Simulation summary

DFT (PBEsol) run on TiNbVW in F-43m, under 1.5 GPa pressure finished: frequency of the lowest Γ-point optical mode (negative values denote imaginary frequencies) = 169.3 cm-1
SevenNet-0 (machine-learned potential) run on Cs3AgTe in P63/m, -0.5% uniaxial deformation along [0001] finished: frequency of the lowest Γ-point optical mode (negative values denote imaginary frequencies) = 17.22 cm-1
HSE06 hybrid DFT run on La3YO in Pm-3m finished: frequency of the lowest Γ-point optical mode (negative values denote imaginary frequencies) = 95.19 cm-1
r2SCAN meta-GGA run on half-Heusler GdPdSb finished: frequency of the lowest Γ-point optical mode (negative values denote imaginary frequencies) = 135.2 cm-1